Calculated properties

We ran HSE06 hybrid DFT on N on O's site near the interface of Al2O3 on Al0.25Ga0.75N(0001) (1.7 Å into the amorphous Al2O3 from interface 2, the N face, (000-1), of Al0.25Ga0.75N against Al2O3, at a site bonded to 3 Al, Fermi level at the VBM of Al0.25Ga0.75N, against N2 molecules and O2 molecules) (remark: one site in one model; a lower electronic state wasn't relaxed; includes a wider rearrangement of the stack; not converged with the cell's size; not checked against measurements) and found that its ΔH_f (q = +3) is 3.61 eV.
When the cleavage of the Sc–N bond by HF in water for the ScF2(H2O)-NHSc(OH)2(H2O) cluster model of ScN (plus 3 explicit H2O, etchant conc. 1 M, route beginning with attachment of the incoming group to the metal) is calculated with LC-ωPBE-D3(BJ)/SMD//B3LYP-D4 (remark: this method missed its lab check; includes the metal's uptake of water; the metal may hold too few waters; forms with a further bridge, which can be much lower, were left out), the free energy of the pre-reaction complex with respect to the isolated reactants at 25 °C is -89.7 kJ mol⁻¹, the ΔG_TS1 relative to the sum of the isolated reactants (Sc–F bond making, T = 25 °C) is -70.1 kJ mol⁻¹, the ΔG(separated reactants → intermediate) at 25 °C, with the bond still intact and a new ligand other than water on the metal is -122.0 kJ mol⁻¹, the G_rel of transition state 2 (H transfer and Sc–N bond rupture, 25 °C, zero at the isolated reactants) is -72.0 kJ mol⁻¹ and the Gibbs free energy of the product complex relative to the separated reactants at 25 °C is -180.1 kJ mol⁻¹.
When an interstitial Cr impurity in hydrogenated silicon carbonitride dielectric (amorphous SiCN:H, [H] = 39 at.%) (averaged over the lowest-energy site in each cell) is calculated with r2SCAN meta-GGA (remark: not checked against measurements; the glass is a bond-switching model), the E(2+/1+) - E_VBM is 0.99 eV and the E(1+/0) - E_VBM is 1.38 eV.
When the aqueous cleavage of the Si-O bond of SiH(CH3)2-OSiH3 (a cluster model of a silylated oxide or low-k film) by water (helped by H3PO4) (3 further explicit waters, etchant at 1 mol/L, associative path) is calculated with ωB97M-V/C-PCM//B3LYP-D4 (remark: this method missed its lab check; the change with temperature is unreliable), the decadic logarithm of the Eyring–Polanyi rate per bond in s⁻¹ at 80 °C with etchant at 1 mol dm⁻³ is -4.5 and the decadic logarithm of the Eyring–Polanyi rate per bond in s⁻¹ at 160 °C with etchant at 1 mol dm⁻³ is -3.1.
When an isolated O adatom on a 1T-PtS2 monolayer is calculated with transition-state theory on r²SCAN+rVV10 (remark: this method missed its lab check on barriers; the prefactor is assumed, and may be tenfold off), the hop frequency per pathway in the easiest direction at 25 °C is 6.9e-30 s⁻¹, the hop frequency per pathway in the easiest direction at 100 °C is 2.3e-21 s⁻¹, the hop frequency per pathway in the easiest direction at 250 °C is 1.3e-11 s⁻¹ and the hop frequency per pathway in the easiest direction at 400 °C is 3.7e-06 s⁻¹.
When a surface Rh atom (bonded to 9 Rh, and to Cl of the adsorbate; level with the adsorbate-free surface's top heavy atom; one of 6 alike) beside intact adsorbed WCl6 on clean Rh(111) (surface concentration Γ = 1.01 nm⁻²) is calculated with r²SCAN+rVV10 (remark: at best metastable, as a reacted form is lower), the shortest Rh–Rh bond is 2.62 angstrom, the length of the longest rhodium–rhodium bond is 2.74 angstrom and the distance from surface Rh to the bonded Cl atom of the adsorbate is 2.36 angstrom.
When thermal ALD of Ni2Al3 on Al-terminated Ni2Al3(10-11) from Ni(dmap)2, then AlH3(N(CH3)3) (doses: 10 Pa for 2 s then 100 Pa for 10 s, with 5 s purges, dmap: 1-dimethylamino-2-propoxide) is calculated with a mean-field microkinetic model on r²SCAN+rVV10//rev-vdW-DF2 (worse than guessing on published processes) (remark: this model missed its lab check; growth from the precursor alone may be false; the precursor already loosens a ligand as it lands; the model has no sink for the precursor's carbon, so any that stays limits growth; saturation is unsure, as dense layers rebuild the surface; the cycles deposit an excess of the co-reactant's metal, off the film's composition, with solid Al2O3 favoured; the co-reactant alone keeps depositing its own metal), the net per-cycle Al growth at 400 °C is 1.1e+07 atoms/nm² and the net per-cycle Ni growth at 400 °C is 1.8 atoms/nm².
When MoOCl4* dissociation to MoCl4* + O* on CO/Mo(110) with 10.7 CO species/nm² (surface cell area 1.12 nm²) is calculated with r²SCAN+rVV10//rev-vdW-DF2 (remark: the same calculation in rev-vdW-DF2 missed its lab check on clean surfaces' barriers; it may split as it lands; a ligand has nearly left the adsorbed molecule; the layer rearranges into a higher form than its reference, and a lower one may exist; only an estimate, as no saddle converged; the top lies below the separated reactants or products), the reverse activation energy relative to the separately adsorbed products is 1.47 eV.
When a Ge•(Si₂Ge) dangling bond near the relaxed Si0.5Ge0.5(001)/SiO2 boundary (0.5 Å into the Si0.5Ge0.5 from interface 2, total charge 0, reaction: Ge-H + HF → Ge-F + H2) is calculated with HSE06 hybrid DFT (remark: one path at one site in one model; not checked against measurements), the relative energy of the initial configuration (zero: neutral passivated defect alone + gaseous HF) is 0.18 eV, the E(TS) w.r.t. isolated passivated site (q = 0) + gas-phase HF is 1.72 eV and the ΔE(∞), reactants and products each at infinite separation is -0.09 eV.
We ran r²SCAN on r²SCAN+rVV10 geometries on a surface Si atom (bonded to Si and 2 Ge, and to N of the adsorbate; 0.6 Å below the adsorbate-free surface's top heavy atom) beside intact adsorbed Hf(NMe2)4 on bare Si0.5Ge0.5(100), with buckled dimers (p(2×2)) (coverage 0.82 per nm²) (remark: one random arrangement of the alloy; a bond of the surface opens) and found that its Q_Bader of Si (ground state) is 0.61 e and its net Bader charge of the core-ionized silicon atom, core-hole charge included is -0.15 e.
When the reaction N2H4 → NHNH2* + H* (dissociative adsorption) on clean Cu(110) (1.08 nm² surface cell) is calculated with r²SCAN+rVV10, the net Bader charge of the reacting N atom at the saddle point is -0.71 e and the net Bader charge of the reacting H atom at the saddle point is -0.04 e.
We ran optB88-vdW//rev-vdW-DF2 on AlI3* dissociation into AlI2* and I* on Al-terminated Al3Ti(110) with 8.6 preadsorbed Br atoms per nm² (surface cell area 1.4 nm²) (remark: the same calculation in rev-vdW-DF2 missed its lab check on clean surfaces' barriers; the layer has a lower arrangement that the search missed; the surface itself rearranges; counts from the reactant's rearranged layer; the top may be too high, as its layer is in a higher form than the reactant's; may include a further rebuilding of the surface; it binds differently on the clean surface) and found that its change in transition-state energy from the clean surface, with both energies relative to the gas is 3.10 eV.
We ran HISS on a vacancy of O next to a vacancy of Zr in HfZrO4 (Pc) (on the O site with 2 Hf + 1 Zr neighbours at a mean 2.11 Å, net spin 0 μB at charge +2 and 1 μB at charge +1, in a metastable form at charge +2) (remark: a lower electronic state was found) and found that its configuration coordinate displacement ΔQ for the +2/+1 transition is 5.80 amu^½ Å and its maximum atomic displacement between charge states +2 and +1 is 1.13 angstrom.
When As on N's site next to P on N's site in wurtzite GaN (P63mc) (charge +1, spin 1/2, about C1 symmetry, nucleus: Ga with 3 N at 1.92 to 1.93 Å and 1 As at 2.29 Å, 2.29 Å from the atom with the most spin, the lower in isotropic coupling's size of 2 such) is calculated with HSE06 hybrid DFT (remark: the isotropic part lacks core polarization), the ⁶⁹Ga A-tensor eigenvalue of least magnitude is -28.3 MHz, the middle principal value of A(⁶⁹Ga) by magnitude is -29.4 MHz and the principal value of A(⁶⁹Ga) with the greatest magnitude is -32.7 MHz.
We ran r²SCAN with half a core hole on the O atom (of those within 4 Å) whose 1s level changes most at an O vacancy (charge +2) in non-crystalline In–Ga–Zn oxide with [In]:[Ga]:[Zn] = 3:1:2 (remark: such values missed their lab check; a learned potential made the glass; some sites aren't minima in HSE06; some sites include a lasting rearrangement of the glass) and found that its average defect-induced shift in the spectral centroid of the O K edge, same atom with and without the defect, for the 3 absorbing sites bonded to 3 In is -0.02 eV and its shift of the O K-edge absorption centroid relative to the same atom without the defect, mean over the 3 sites bonded to 1 In, 1 Ga and 1 Zn is -0.32 eV.
When N(CH3)2-precovered (3.9 nm⁻²), Si-terminated NbSi2(10-12) with adsorbed Si2H6 (surface cell area 1.53 nm²) is calculated with optB88-vdW//rev-vdW-DF2 (remark: the same calculation in rev-vdW-DF2 missed its lab check on clean surfaces; the layer rearranges into a higher form than its reference, and a lower one may exist; an adsorbed state may be short-lived; it may split as it lands), the ΔE_ads relative to the clean surface (positive = weaker adsorption) is 0.59 eV.
When those unreacted O-H bonds that were held in place (3 per cell) around the step Mo(CO)6 → Mo(CO)5* + CO on OH-covered monoclinic HfO2(-111) (2.3 terminal OH nm⁻², 2.3 bridging OH nm⁻²) (cell area 1.3 nm²) is calculated with finite-field PBEsol (remark: not checked against measurements; each bond is taken as a local mode), the total IR absorption intensity of these bonds' stretches in the step's initial state (E-field along the surface normal) is 94 km/mol.
We ran r²SCAN+rVV10 on the etch step (*O)Si(OH)3 + H2O(g) + NH3(g) → *OH + NH3(g) + Si(OH)4(g) (H2O breaking the last Si-O back bond, with NH3 as the proton's relay; once the site has reacted with 2 H2O) on amorphous SiO2 surface bearing 4.1 OH per square nanometer (Si site with initial Si-O bond lengths of 1.60, 1.61, 1.63 and 1.64 Å, cleavage of the 1.63 Å bond, 1.45 nm² surface cell) (remark: one patch of a glass that a learned potential made; one site of one small amorphous model; the reference surface relaxed to a lower form; the surface is metastable, as it has a lower form) and found that its vibrational zero-point correction to ΔE‡ with respect to the pre-reaction adsorption complex is 0.04 eV, its zero-point energy correction to the TS energy with respect to the isolated reactants is 0.24 eV, its ΔZPE for co-adsorption of both molecules prior to reaction is 0.20 eV and its ZPE correction to the reaction energy (separated reactants → separated products) is 0.00 eV.
We ran optB86b-vdW on r²SCAN geometries on V impurity in Al2Pt (Fm-3m, No. 225) (chemical potentials bounded by the elemental phases or spontaneous vacancy formation, competing compounds not considered) (remark: the same calculation in r2SCAN missed its lab check) and found that its activation energy for Al-vacancy-mediated diffusion at equilibrium under Pt-rich conditions, referenced to the most stable site is 1.95 eV and its Q (V_Al mechanism, equilibrium, Al-rich, from the most stable site) is 3.28 eV.
We ran r2SCAN meta-GGA on an O atom (neighbours Ga at 1.89 Å (which has 4 O), Ga at 1.94 Å (4 O), Zn at 2.01 Å (4 O); 2.6 Å from the defect) at an O vacancy with one H 2.3 Å away (charge 0; as H on metal; the missing O was bonded to 3 Ga; the metals nearest to the vacant site are Ga at 1.6 Å, Ga at 1.7 Å, Ga at 1.9 Å, Zn at 3.2 Å and Ga at 3.3 Å) in amorphous Ga-Zn oxide (Ga:Zn = 5:1) (remark: not checked against measurements; a learned potential made the glass; this form is never the stable one in HSE06) and found that its Fermi contact coupling A_iso of ¹⁷O is -195 MHz, its oxygen-17 principal hyperfine parameter A of smallest magnitude is -177 MHz, its principal value of A(¹⁷O) with the second-largest magnitude is -178 MHz and its largest-magnitude principal component of the oxygen-17 hyperfine interaction is -228 MHz.
We ran r2SCAN meta-GGA on a substitutional Mg impurity at the B site complexed with H at an interstitial site in BN (F-43m, No. 216) (charge -2, Cs symmetry, atom: the defect's H, with 1 B and 1 Mg as neighbours) and found that its highest local vibrational mode (LVM) frequency with only this atom allowed to move is 2778 1/cm, its Einstein-oscillator wavenumber ν̃_E for one atom vibrating along its second-stiffest axis in an otherwise rigid lattice is 2107 1/cm and its Einstein wavenumber along the softest principal axis (all other atoms fixed) is 1711 1/cm.
When a substitutional Sb impurity at the S site in S3SeZn4 (P-43m, No. 215) (atomically ordered alloy, growth limit most favourable to defect formation, antimony and sulfur chemical potentials of -0.15 and -1.97 eV, respectively, measured from the elements) is calculated with r²SCAN with HSE06 band edges (remark: an unsure finite-size correction; not checked against measurements), the formation energy E_f of the defect with charge +5 for a Fermi level at the top of the valence band is 0.41 eV and the formation energy E_f of the defect with charge +4 for a Fermi level at the top of the valence band is 0.65 eV.
We ran r2SCAN meta-GGA on an In atom (bonded to 4 O and 1 H; to 5 O without the defect; 1.83 Å from the defect) at an O vacancy with one H 2.9 Å away (charge -1; as H on metal; the missing O was bonded to 3 In and 1 Zn; the metals nearest to the vacant site are In at 1.9 Å, In at 2.1 Å, Zn at 2.2 Å, In at 2.2 Å and In at 3.6 Å) in non-crystalline In–Ga–Zn oxide with [In]:[Ga]:[Zn] = 4:1:1 (remark: not checked against measurements; a learned potential made the glass; it may ionize in a larger cell; metals trap two of the electrons, and in HSE06 such forms are almost never as stable as charge +1; without the cell's charged background, about 0.2 eV higher per unit of positive charge; with the core hole its sign may differ) and found that its In 1s XPS binding energy shift (initial-state approximation) referenced to the mean of all In sites in the defect-free film is 0.33 eV and its initial-state indium 1s core-electron binding energy minus that of the same atom without the defect is -0.30 eV.
When a rearranged form of amorphous Al2O3 with F, after replacing 3.6 O per nm² by 2 F each (1.11 nm² cell) is calculated with rev-vdW-DF2//r²SCAN+rVV10 (remark: a rebuilt layer, which a real surface needn't reach; one patch of a glass that a learned potential made), the vacuum level shift relative to the unmodified surface, referenced to the electrostatic potential deep in the slab is -0.24 eV.
We ran ωB97M-V/C-PCM//B3LYP-D4 on the attack of HF in water that breaks the Si-Si bond of Si(OH)3-Si(SiH3)(GeH3)2 (a model cluster for SiGe) (associative attack at 1 molar etchant, with 3 more water molecules included explicitly) (remark: this method missed its lab check; the change with temperature is unreliable) and found that its decadic logarithm of the Eyring–Polanyi rate per bond in s⁻¹ at 80 °C with etchant at 1 mol dm⁻³ is 1.4.
When an O atom (bonded to 4 Zn at 1.94 to 2.00 Å) in non-crystalline In–Ga–Zn oxide with [In]:[Ga]:[Zn] = 5:1:6 (no defects, quench #6) is calculated with r2SCAN meta-GGA (remark: such values missed their lab check; a learned potential made the glass), the electric quadrupole coupling constant C_Q of the O-17 nucleus is -2.00 MHz and the electric field gradient asymmetry parameter is 0.63.
When a surface Al atom (bonded to F and 3 N; 1.7 Å below the adsorbate-free surface's top heavy atom; one of 2 alike) beside intact adsorbed WF6 on AlN(0001) with 3/4 ML of F (1 ML = one per top-layer Al atom) (surface concentration Γ = 1.00 nm⁻²) is calculated with PBEsol ΔSCF on r²SCAN+rVV10 geometries (remark: its lab check passed, but had no case like this; the slab has an unscreened polarization field; the slab's own field lowers the top's lines by roughly 0.55 eV against the substrate's; its calibration, in a metal, may not carry over; a bond of the surface opens), the Al 2p3/2 binding energy (referenced to the vacuum level of the adsorbate-free surface, calibrated to one measured line) is 79.53 eV.
We ran RPBE on Zn/β-Mo2N(001) (single adatom, clean surface) (unreacted with the surface) (remark: the same calculation in r2SCAN+rVV10 missed its lab check) and found that its adatom binding energy E_b, free-atom reference (positive = bound) is 0.83 eV.
When one impact of a neutral 25 eV Ar atom on (0001) surface of β-Si3N4 bearing 6.0 Si-H and 6.0 NH per nm² (perpendicular incidence, target point 0.1 Å from the highest Si, line 0.90 Å from H lying 1.0 Å above the top and 0.10 Å from Si lying 0.1 Å below the top, substrate at 0 K) is calculated with r²SCAN molecular dynamics (remark: one trajectory, not a mean), the final KE of the retained atoms (t = 215 fs) is 4.20 eV, the final ΔE_pot (t = 215 fs) is 5.01 eV and the dissipated energy E_diss from damping that mimics the surrounding solid (end of run, 215 fs) is 13.21 eV.
When a substitutional Sr impurity at the Ge site in Ge4S3Se (P-1, No. 2) (ordered alloy, Wyckoff position 2i, coordinated by 3 S at an average distance of 2.44 Å) is calculated with DD-RSH-CAM, the nearest-neighbour Sr–S distance, charge state 0 is 2.89 angstrom and the off-center displacement of Sr (charge state 0) is 0.45 angstrom.
We ran LAK ΔSCF on r²SCAN geometries on an added Si atom (bonded to 9 Ru at 2.48 to 2.82 Å; in the electrode's outer plane) at Si on Ru's site (in the electrode's outer plane) in a stack of sandwich of non-crystalline SiO2 between ruthenium (0001) slabs enriched in oxygen by 1.1 atoms per nm² (remark: atoms' shifts narrowly missed their lab check; one small model of the interface; the oxide's binding energies are probably too high) and found that its Si 2p CEBE (zero at E_F, scale calibrated to one measured line) is 99.62 eV.
We ran r²SCAN ΔSCF on a substitutional F impurity at the O site complexed with a Zr-site vacancy in O4SiZr (I4_1/amd, No. 141) (charge -3, atom: F with 1 Si at 1.62 Å and 1 Zr at 2.42 Å, part of the defect) (remark: such values missed their lab check, which had only other elements) and found that its F 1s binding energy minus that of fluorine substituting for oxygen in charge state +1 is -2.08 eV, its initial-state contribution to the F 1s core-level shift relative to substitutional F on the O site in charge state +1 is -2.18 eV and its final-state relaxation contribution to the F 1s BE shift (reference: F on the O sublattice at charge +1) is 0.10 eV.